{"formula": "amorphous Ga2O3 (a-Ga2O3)", "case": "Ga atom (bonded to 4 O at 1.77 to 1.90 Å), quenched, defect-free, sample ID 8", "xc": "r²SCAN", "remark": "such values missed their lab check; a learned potential made the glass", "⁷¹Ga quadrupolar coupling constant C_Q [MHz]": 20.3, "η (EFG)": 0.73}
{"formula": "a-In-Ga-O (cation ratio In:Ga = 1:5)", "case": "Ga atom (bonded to 4 O at 1.79 to 1.91 Å) (the higher in coupling of 2 such), quenched, defect-free, sample ID 4", "xc": "r²SCAN", "remark": "such values missed their lab check; a learned potential made the glass", "⁷¹Ga quadrupolar coupling constant C_Q [MHz]": 28.1, "η (EFG)": 0.63}
{"formula": "a-Ga-Zn-O (cation ratio Ga:Zn = 5:1)", "case": "Ga atom (bonded to 5 O at 1.85 to 1.99 Å), quenched, defect-free, sample ID 7", "xc": "r²SCAN", "remark": "such values missed their lab check; a learned potential made the glass", "⁷¹Ga quadrupolar coupling constant C_Q [MHz]": 10.1, "η (EFG)": 0.75}
{"formula": "a-In-Ga-O (cation ratio In:Ga = 1:1)", "case": "Ga atom (bonded to 4 O; 3.72 Å from the defect) at an O vacancy holding two H (charge 0; as two H on metals; the missing O was bonded to 2 In and 1 Ga; nearest metals Ga at 1.7 Å, In at 2.2 Å, In at 2.2 Å, In at 3.6 Å and Ga at 3.7 Å)", "xc": "LAK on r2SCAN geometries", "remark": "such values missed their lab check; a learned potential made the glass; the sign means little, as η is near 1", "⁷¹Ga quadrupolar coupling constant C_Q [MHz]": 19.1}